First-principles data

When potassium magnesium scandium nitride (KMgScN$_2$) (space group P$\bar{4}$m2, no. 115) (+2.4% [001] uniaxial strain, lateral dimensions fixed) is calculated with PBE+rVV10L, the strain energy is 2.080 meV per atom and the uniaxial stress (+ tensile, − compressive) is 1.531 GPa.
We ran GGA-PBE on sodium zinc arsenide (NaZnAs) (space group P4/nmm, no. 129) (+2.25% (001) biaxial strain, out-of-plane dimension fixed) and found that its strain energy is 6.128 meV per atom and its average of the two in-plane principal stresses (tension taken as positive) is 2.055 GPa.
We ran CHGNet 0.3.0 (machine-learned potential) on PtHgIn intermetallic (space group P3m1, no. 156) (-1.2% (0001) biaxial strain) and found that its strain energy is 0.779 meV per atom and its average of the two in-plane principal stresses (tension taken as positive) is -0.442 GPa.
We ran WC on Sc2BiAlO6 (space group R3) (-1% uniaxial strain along [0001]) and found that its strain energy is 0.592 meV per atom and its uniaxial stress (+ tensile, − compressive) is -1.609 GPa.
When nickel nitride (Ni$_4$N) (space group P$\bar{4}$3m, no. 215) (-1% (001) biaxial strain) is calculated with PET-MAD-S 1.6 (machine-learned potential), the strain energy is 0.474 meV per atom and the average of the two in-plane principal stresses (tension taken as positive) is -0.716 GPa.
We ran LDA on TlInS$_2$-II ([0001], [11$\bar{2}$0] shear strain component = +2.25%) and found that its strain energy is 1.091 meV per atom and its shear stress is 0.679 GPa.
When a sheet of BiSb5Se3Te6 (-1.5% uniaxial strain along a shortest lattice vector) is calculated with CHGNet 0.3.0 (machine-learned potential), the strain energy is 0.261 meV per atom and the uniaxial membrane stress (negative in compression) is -0.149 N/m.
We ran GGA-PBE on ordered W$_{0.5}$Mo$_{0.5}$O$_3$ (space group Fm$\bar{3}$m, no. 225) (under uniaxial strain of +1% in the [111] direction) and found that its strain energy is 0.789 meV per atom and its uniaxial stress (+ tensile, − compressive) is 1.836 GPa.
When PbBe2Ge2 (space group P4/nmm) (+3% uniaxial strain along [100]) is calculated with GGA-PBEsol, the strain energy is 2.223 meV per atom and the uniaxial stress (+ tensile, − compressive) is 1.122 GPa.
We ran PET-MAD-S 1.6+D3(BJ) (machine-learned potential) on Zr$_2$SiGeO$_8$ (space group Pmmm, no. 47) (-1.5% (010) biaxial strain) and found that its strain energy is 9.700 meV per atom and its average of the two in-plane principal stresses (tension taken as positive) is -9.943 GPa.
We ran PET-OMAD-S (machine-learned potential) on Sr$_4$In$_2$PN (space group Amm2, no. 38) (under uniaxial strain of -1% in the [100] direction) and found that its strain energy is 0.512 meV per atom and its uniaxial stress (+ tensile, − compressive) is -0.562 GPa.
When SnSi$_2$Ge$_3$ (space group C222, no. 21) (-2% (001) biaxial strain) is calculated with PET-OMat-S (machine-learned potential), the strain energy is 7.027 meV per atom and the average of the two in-plane principal stresses (tension taken as positive) is -2.346 GPa.
We ran PET-OMat-S (machine-learned potential) on potassium scandium vanadium phosphide (KSc$_3$VP$_4$) (space group P$\bar{4}$3m, no. 215) (+2.4% (001) biaxial strain) and found that its strain energy is 6.112 meV per atom and its average of the two in-plane principal stresses (tension taken as positive) is 1.473 GPa.
When magnesium zinc oxide (Mg$_2$ZnO$_3$) (space group Immm, no. 71) (+3% (001) biaxial strain) is calculated with rigid-ion Morse (force field), the strain energy is 17.51 meV per atom and the average of the two in-plane principal stresses (tension taken as positive) is 9.577 GPa.
When magnesium cadmium zinc sulfide (Mg$_2$CdZnS$_4$) (space group I$\bar{4}$2m, no. 121) (+1.2% (001) biaxial strain) is calculated with GGA-PBE, the strain energy is 1.087 meV per atom and the average of the two in-plane principal stresses (tension taken as positive) is 0.676 GPa.
When lead molybdenum oxide (Pb$_2$MoO$_5$) (space group C2/m, no. 12) (+2% [010] uniaxial strain, lateral dimensions fixed) is calculated with GGA-PBE, the strain energy is 1.105 meV per atom and the uniaxial stress (+ tensile, − compressive) is 1.092 GPa.